Computed values

K2BaMgSb2 (Pmc21) by r2SCAN+rVV10 => modulus of the magnesium nuclear quadrupole coupling e²Qq/h 3.74 MHz, highest-frequency Mg NQR line 1.09 MHz
Ba$_3$Bi$_2$ScO$_9$ (P-3m1, No. 164) by r2SCAN => modulus of the scandium nuclear quadrupole coupling e²Qq/h 2.85 MHz, highest-frequency Sc NQR line 0.610 MHz
ScZr2Zn (P4mm) by r2SCAN => modulus of the zinc nuclear quadrupole coupling e²Qq/h 3.26 MHz, highest-frequency Zn NQR line 0.979 MHz
Sr$_3$ZnGe$_2$O$_8$ (P-3m1, No. 164) by r2SCAN => modulus of the germanium nuclear quadrupole coupling e²Qq/h 36.5 MHz, highest-frequency Ge NQR line 6.09 MHz
ZnHSe (C2/m, No. 12) by r2SCAN+rVV10 => modulus of the hydrogen nuclear quadrupole coupling e²Qq/h 0.223 MHz, highest-frequency H NQR line 0.168 MHz, electric field gradient (EFG) V$_{zz}$ at selenium nuclei -3.23 ×10²¹ V/m², electric field gradient asymmetry η at the selenium nucleus 0.03
BaSrHfZrO$_6$ (F-43m, No. 216) by r2SCAN => modulus of the oxygen nuclear quadrupole coupling e²Qq/h 0.804 MHz, highest-frequency O NQR line 0.215 MHz
AlAsBr$_6$ (C2/m, No. 12) by r2SCAN+rVV10 => modulus of the arsenic nuclear quadrupole coupling e²Qq/h 130 MHz, highest-frequency As NQR line 71.4 MHz
MgZr2As2 (P4/mbm) by r2SCAN => modulus of the zirconium nuclear quadrupole coupling e²Qq/h 40.7 MHz, highest-frequency Zr NQR line 10.9 MHz, electric field gradient (EFG) V$_{zz}$ at arsenic nuclei 5.81 ×10²¹ V/m², electric field gradient asymmetry η at the arsenic nucleus 0.40, modulus of the arsenic nuclear quadrupole coupling e²Qq/h 43.7 MHz, highest-frequency As NQR line 22.4 MHz
Sr2ScIrO6 (C2/m) by r2SCAN => modulus of the scandium nuclear quadrupole coupling e²Qq/h 1.80 MHz, highest-frequency Sc NQR line 0.372 MHz
ScInO$_3$ (P6$_3$/mmc, No. 194) by r2SCAN => modulus of the indium nuclear quadrupole coupling e²Qq/h 194 MHz, highest-frequency In NQR line 32.3 MHz
Hf$_6$CoGe$_2$ (P-62m, No. 189) by r2SCAN => modulus of the germanium nuclear quadrupole coupling e²Qq/h 26.8 MHz, highest-frequency Ge NQR line 4.46 MHz
KSbClF$_3$ (Pbca, No. 61) by r2SCAN => modulus of the antimony nuclear quadrupole coupling e²Qq/h 459 MHz, highest-frequency Sb NQR line 138 MHz, electric field gradient (EFG) V$_{zz}$ at chlorine nuclei -1.08 ×10²¹ V/m², electric field gradient asymmetry η at the chlorine nucleus 0.47, modulus of the chlorine nuclear quadrupole coupling e²Qq/h 2.13 MHz, highest-frequency Cl NQR line 1.10 MHz
AlMo$_4$Se$_8$ (F-43m, No. 216) by r2SCAN => modulus of the molybdenum nuclear quadrupole coupling e²Qq/h 1.29 MHz, highest-frequency Mo NQR line 0.361 MHz
Cs$_2$PuI$_6$ (Fm-3m, No. 225) by r2SCAN+U => modulus of the iodine nuclear quadrupole coupling e²Qq/h 264 MHz, highest-frequency I NQR line 79.1 MHz
CaCl$_2$·H$_2$O (Pnma, No. 62) by r2SCAN+rVV10 => modulus of the oxygen nuclear quadrupole coupling e²Qq/h 8.14 MHz, highest-frequency O NQR line 2.22 MHz
Sr$_2$ScAg$_3$Sb$_4$ (P-4m2, No. 115) by r2SCAN+rVV10 => modulus of the scandium nuclear quadrupole coupling e²Qq/h 1.82 MHz, highest-frequency Sc NQR line 0.390 MHz
Mg$_2$GeI$_6$ (P-31m, No. 162) by r2SCAN+rVV10 => modulus of the germanium nuclear quadrupole coupling e²Qq/h 0.179 MHz, highest-frequency Ge NQR line 0.030 MHz, electric field gradient (EFG) V$_{zz}$ at iodine nuclei 9.12 ×10²¹ V/m², electric field gradient asymmetry η at the iodine nucleus 0.68, modulus of the iodine nuclear quadrupole coupling e²Qq/h 152 MHz, highest-frequency I NQR line 42.3 MHz
Sr$_2$CaPd$_6$PtB$_2$ (R-3m, No. 166) by r2SCAN => modulus of the calcium nuclear quadrupole coupling e²Qq/h 3.87 MHz, highest-frequency Ca NQR line 0.829 MHz, electric field gradient (EFG) V$_{zz}$ at palladium nuclei -9.31 ×10²¹ V/m², electric field gradient asymmetry η at the palladium nucleus 0.72, modulus of the palladium nuclear quadrupole coupling e²Qq/h 149 MHz, highest-frequency Pd NQR line 41.2 MHz
PuSI (Pmmn, No. 59) by r2SCAN+rVV10 => modulus of the iodine nuclear quadrupole coupling e²Qq/h 149 MHz, highest-frequency I NQR line 44.3 MHz
Li$_2$MnGeBr$_6$ (R3, No. 146) by r2SCAN+U+rVV10 => modulus of the germanium nuclear quadrupole coupling e²Qq/h 1.24 MHz, highest-frequency Ge NQR line 0.206 MHz
KSrSmBr$_6$ (P-31c, No. 163) by r2SCAN+rVV10 => modulus of the strontium nuclear quadrupole coupling e²Qq/h 10.4 MHz, highest-frequency Sr NQR line 1.73 MHz, electric field gradient (EFG) V$_{zz}$ at bromine nuclei -7.16 ×10²¹ V/m², electric field gradient asymmetry η at the bromine nucleus 0.78, modulus of the bromine nuclear quadrupole coupling e²Qq/h 53.4 MHz, highest-frequency Br NQR line 29.3 MHz
Ca$_2$MgZn$_3$In$_4$ (P-4m2, No. 115) by r2SCAN => modulus of the magnesium nuclear quadrupole coupling e²Qq/h 3.69 MHz, highest-frequency Mg NQR line 1.11 MHz
Ba$_6$In$_5$N (R-3c, No. 167) by r2SCAN => modulus of the nitrogen nuclear quadrupole coupling e²Qq/h 0.419 MHz, highest-frequency N NQR line 0.315 MHz
C16H18BrNO2 (P21) by r2SCAN+rVV10 => modulus of the bromine nuclear quadrupole coupling e²Qq/h 537 MHz, highest-frequency Br NQR line 269 MHz